Computed values

| Compound | System | Functional | Remark | Result |
|---|---|---|---|---|
| β-Si3N4(0001) surface terminated with 6.0 F and 6.0 NH per nm² | ligand transfer F* + Ga(NMe2)3 → NMe2* + GaF(NMe2)2, which hands NMe2 to a top Si atom (originally bonded to 3 N and 1 F), cell area 1.50 nm² | transition-state theory on rev-vdW-DF2//r²SCAN+rVV10 | r2SCAN+rVV10 missed its lab check on barriers | log10 k_ads→TS (s⁻¹) at 150 °C, adsorbed state as reactant -2.8; log10 k_ads→TS (s⁻¹) at 250 °C, adsorbed state as reactant -0.1; log10 k_ads→TS (s⁻¹) at 350 °C, adsorbed state as reactant 1.6 |
| hydroxylated α-cristobalite SiO2(101) (single silanols, 4.9 OH/nm²) | reaction O-AlMeCl* + N2O → O-AlCl(OMe)* + N2 (oxidant's insertion; following O-H* + AlMe2Cl → O-AlMeCl* + CH4; the grafted Al is bonded to one O and one OH of the surface), simulation cell of area 1.63 nm² | transition-state theory on rev-vdW-DF2//r²SCAN+rVV10 | not checked against measurements | log10 surface reaction rate constant (s⁻¹, from the adsorbed state, 300 °C) -1.3; log10 surface reaction rate constant (s⁻¹, from the adsorbed state, 400 °C) 0.8 |
| otherwise clean InAs(110) | reaction AsH2* → AsH* + H* (decomposition of an adsorbed fragment; the group's H moves to a surface As atom that is three or more bonds from its site) at two bonded surface atoms (In-AsH2 and As-H), 1.57 nm² cell | transition-state theory on HSE06-D3(BJ)//r²SCAN+rVV10 | r2SCAN+rVV10 missed its lab check on barriers; a higher saddle may lie on the way; the surface rearranged as it relaxed | log10 k (k in s⁻¹) at 400 °C 2.7; log10 k (k in s⁻¹) at 550 °C 4.3; log10 k (k in s⁻¹) at 700 °C 5.4 |
| Si0.5Ge0.5(100)(2×1) with two H per dimer (one on each atom) | etch step (*GeH)(*Si)2Si(OH) + H2O(g) → (*Si)2Si(OH)2 + *GeH2 (H2O breaking the Si-Ge dimer bond), attack on the 2.47 Å bond of Si, initial distances to O, Si, Si and Ge of 1.66, 2.35, 2.36 and 2.47 Å respectively, 1.22 nm² slab cell | transition-state theory on rev-vdW-DF2//r²SCAN+rVV10 | r2SCAN+rVV10 missed its lab check on barriers; one random arrangement of the alloy | log10 of the elementary-step rate constant in s⁻¹ from the adsorbed state at T = 25 °C -7.1; log10 of the elementary-step rate constant in s⁻¹ from the adsorbed state at T = 250 °C 0.8; log10 of the elementary-step rate constant in s⁻¹ from the adsorbed state at T = 600 °C 5.0 |